formula & system & method & remark & result \\
\hline
clean Au(100) surface after uptake of 3.0 Br atoms/nm² & 1.34 nm² slab cell & rev-vdW-DF2//r2SCAN+rVV10 & r2SCAN+rVV10 missed its lab check on level shifts & work function Φ 5.66 eV; work function shift with respect to the unmodified surface 0.35 eV \\
gas-phase dissociation AcOMe⁺ → CH3OC(O)CH2⁺ (rearranged) + H & parent molecule: methyl acetate & ωB97M-V//ωB97X-D3(BJ) & not checked against measurements & dissociation energy D_0 2.51 eV \\
gaseous SiCl2(OH)2 & name: dichlorodihydroxysilane & binary-encounter-Bethe (BEB) theory on Hartree-Fock orbitals with an ωB97M-V threshold & not checked against measurements & electron-impact TICS at 100 eV 11.2 Å²; electron-impact TICS at 200 eV 9.11 Å²; electron-impact TICS at 500 eV 5.44 Å²; electron-impact TICS at 1000 eV 3.32 Å² \\
the gas-phase dissociation AsO2(OH)⁻ → AsO2 + OH⁻ & - & ωB97M-V//ωB97X-D3(BJ) & not checked against measurements & dissociation energy D_0 3.86 eV \\